With HISS, we obtain for a freestanding sheet of AlInS3 an ionization potential of 8.00 eV.